Calculated properties

| Crystal | System | Theory | Remark | Result |
|---|---|---|---|---|
| reaction SiF* → F* + Si* on Mo/Si-terminated tetragonal MoSi2(110) | - | optB88-vdW//rev-vdW-DF2 | not checked against measurements | energy change of the surface reaction, each species adsorbed on its own 0.09 eV |
| BH2N(C(CH3)(NCH3))(CH3)* → Me-amd* + BH2* on the Cu(111) surface | Me-amd: N,N'-dimethylacetamidinate | rev-vdW-DF2 | not checked against measurements | energy change of the surface reaction, each species adsorbed on its own 1.09 eV |
| the reaction OCCHCO* → CHCO* + CO* on Co(0001) | - | optB88-vdW//rev-vdW-DF2 | not checked against measurements | energy change of the surface reaction, each species adsorbed on its own -0.73 eV |
| amorphous-phase HfAl2O5 | reaction Hf-O + H2O → Hf-OH + H-O of one molecule with one Hf-O bond, at one typical 2.08 Å bond of the attacked HfO7 unit, leaving-group O attached to 1 Al and 3 Hf, its other bonds at 100°, 100° and 115° to this one | PBE0-D3(BJ) on r2SCAN+rVV10 geometries | the same calculation in r2SCAN+rVV10 missed its lab check on reaction energies; a learned potential made the glass; other bonds change too; the search is unsure in glasses with a metal; the molecule falls apart with no barrier; the attacked bond doesn't fully break | product-state energy with the free molecule plus empty glass as the zero of energy (negative = more stable) -0.01 eV |
| step in which adsorbed MoF2 and adsorbed H react to give adsorbed MoF and adsorbed HF on Mo(111) | - | r2SCAN+rVV10//rev-vdW-DF2 | this method puts whole depositions too far uphill | energy change of the surface reaction, each species adsorbed on its own 1.82 eV |
| the reaction SiO* → O* + Si* on Si-terminated MnP-type RhSi(011) (axes b < a < c) | - | RPBE//rev-vdW-DF2 | not checked against measurements | energy change of the surface reaction, each species adsorbed on its own 1.13 eV |
| the reaction CFO* → CO* + F* on Rh(211) | - | rev-vdW-DF2 | not checked against measurements | energy change of the surface reaction, each species adsorbed on its own -1.15 eV |
| amorphous-phase Al3O3N | reaction Al-N + H2O → Al-OH + H-N of one molecule with one Al-N bond, at a representative 1.78 Å Al–N bond, with the attacked Al coordinated by 2 O and 2 N, and the leaving N by 4 Al at 94°, 110° and 116° to that bond | r2SCAN on r2SCAN+rVV10 geometries | the same calculation in r2SCAN+rVV10 missed its lab check on reaction energies; a learned potential made the glass; other bonds change too; the search is unsure in glasses with a metal; the attacked bond doesn't fully break | product-state energy with the free molecule plus empty glass as the zero of energy (negative = more stable) 0.88 eV |
| reaction CO* → C* + O* on Si-terminated CoSi2(111) precovered with 3.6 CO per nm² | slab cell with a surface area of 1.12 nm² | RPBE//rev-vdW-DF2 | not checked against measurements | energy change of the surface reaction, each species adsorbed on its own 1.92 eV |
| a-SiO2 with a surface OH coverage of 4.1 per nm² | reaction O-H* + Hf(MeCp)2Me(OMe) → O-Hf(MeCp)2Me* + MeOH (Hf(MeCp)2Me(OMe) = methoxo(methyl)bis(methylcyclopentadienyl)hafnium) at a full inhibitor layer of (dimethylamino)trimethylsilane (bound by SiMe3(NMe2) + H* → SiC3H9* + C2H7N; 2.8 per nm²), less one molecule per cell,, in-plane cell area 1.45 nm² | optB88-vdW//r2SCAN+rVV10 | not checked against measurements; one patch of a glass that a learned potential made; the slab has a lower form | energy change of reaction from isolated reactants to adsorbed products -0.64 eV |
| dimerized Si(100)-(2×1) with one terminal Si-Cl bond per dimer atom | etch step (*Si)2(*SiCl)Si• + CCl4(g) → (*Si)2(*SiCl)SiCl + CCl3(g) (the dangling bond taking Cl from CCl4), A_cell = 1.18 nm² | HSE06-D3(BJ)//r2SCAN+rVV10 | not checked against measurements | E(separated products) − E(separated reactants) -1.36 eV; adsorbed product complex energy with respect to the isolated reactants -1.63 eV; desorption energy of the gas-phase product 0.27 eV |
| surface reaction Al(C2H5)2(ads) + RhF6(ads) → Al(C2H5)2F(ads) + RhF5(ads) on Al/Rh-terminated RhAl(110) | - | RPBE//rev-vdW-DF2 | this method puts whole depositions too far uphill | energy change of the surface reaction, each species adsorbed on its own -3.95 eV |
| SiF3CH3* → SiF2CH3* + F* on Ru(0001) | - | r2SCAN+rVV10//rev-vdW-DF2 | not checked against measurements | energy change of the surface reaction, each species adsorbed on its own 0.08 eV |
| reaction TiCpNCl* → TiCpN* + Cl* on N/Ti-terminated TiN(100) | - | optB88-vdW//rev-vdW-DF2 | this method puts whole depositions too far uphill | energy change of the surface reaction, each species adsorbed on its own 0.88 eV |
| Ir(111) with 3.9 O per nm² on its terrace | etch step *IrO + *O → IrO2(g) (the Ir is an adatom, and takes O from the terrace), 1.02 nm² cell | r2SCAN+rVV10 | not checked against measurements; the open-shell product is less sure | reaction energy including product desorption 4.11 eV; desorption energy (E_des) of the gas-phase product 3.77 eV |
| the reaction SiIN(C(CH3)(NCH(CH3)2))(CH(CH3)2)* → SiN(C(CH3)(NCH(CH3)2))(CH(CH3)2)* + I* on Ni/Si-terminated NiSi(111) | - | RPBE//rev-vdW-DF2 | not checked against measurements; the surface itself rearranges | energy change of the surface reaction, each species adsorbed on its own -1.62 eV |